Computed values

- CoCu4 (#166): PET-OMat-S (machine-learned potential) volume 11.6 Å³ per atom
- Ta2Nb2CN3 (#187): SCAN (remark: doubtful: it includes the strain energy of another functional's geometry) formation energy -0.92 eV per atom
- BiSbS3, sheet: r²SCAN mean distance to the nearest neighbour 2.588 Å, height between the outermost atoms 6.485 Å, lattice constant a 3.931 Å, lattice constant b 7.228 Å, mean distance from the S site to its first shell of neighbours 2.855 Å
- RuIrO4 (#65), (100) plane strained biaxially by -1.5%: vdW-DF2 volume 11.2 Å³ per atom
- LiOsSn2O6 (#225): PBEsol formation energy -1.21 eV per atom
- Fe3Ni3Se8 (#12), (001) plane strained biaxially by -4.5%: MACE-MPA-0 (machine-learned potential) energy relative to the unstrained cell 27.83 meV/atom, mean in-plane stress, positive in tension -6.481 GPa
- W3MoS8 (#44), (010) plane strained biaxially by +2%: GFN1-xTB (tight binding) volume 17.7 Å³ per atom
- Sn3Bi2 (#224), uniaxially strained by +4.5% along [111], zero transverse strain: PBE computed band gap 0.00 eV
- W2MoReSe8 (#156), under an applied pressure of 2 GPa: PBE+D3(BJ) density of states within about 0.4 eV of the Fermi level 0.249 states/eV per atom, largest spin moment on one atom 0.000 μB
- LiAlI4 (#11): PBE+D3(BJ) computed band gap 1.51 eV
- wurtzite BeTe, (0001) plane strained biaxially by +0.75%: vdW-DF-cx volume 22.6 Å³ per atom
- AuIn5S8 (#216): PBEsol (remark: doubtful) density of states within about 0.4 eV of the Fermi level 0.053 states/eV per atom